Computed values

We ran LDA on r²SCAN+rVV10 geometries on a slab model of the orthorhombic Pca21 HfO₂ (001) surface (free-standing, 7 cation layers) (polar axis c, bare, faces named by its polarization as cut) (remark: not checked against measurements; the film left that phase as it relaxed, and what it became depends on the search) and found that its surface excess energy per unit area relative to the parent crystal, averaged over both sides is 1.935 J/m^2, its relative energy ΔE referenced to monoclinic P21/c bulk is 500.7 meV per cation and its ΔE_vac (P+ surface minus P− surface) is -0.05 eV.

We ran r²SCAN+rVV10 on a free-standing (011) film of 8 cation layers cut from polar orthorhombic (Pca21) Hf0.5Zr0.5O2 (polar axis c, Hf and Zr in alternate planes, with 5 H2O taken up on each face per 37 Å² cell) (remark: not checked against measurements; includes the effect of the field from its faces' net charge) and found that its surface excess energy per unit area relative to the parent crystal and gaseous H₂O at 0 K, averaged over both sides is -0.634 J/m^2 and its E_rel w.r.t. monoclinic P21/c bulk and H₂O(g) at 0 K is -146.6 meV per cation.

We ran HSE06 on r²SCAN+rVV10 geometries on a slab model of the orthorhombic Pca21 ZrO₂ (011) surface (free-standing, 8 cation layers) (polar axis c, at -3% biaxial strain, bare, faces named by its polarization as cut) (remark: not checked against measurements; the film left that phase as it relaxed, and what it became depends on the search) and found that its slab excess energy over the equally strained bulk, divided by the combined area of both faces is 1.057 J/m^2, its excess energy over the strain-free bulk monoclinic polymorph (P21/c) is 423.3 meV per cation and its ΔE_vac (P+ surface minus P− surface) is 0.02 eV.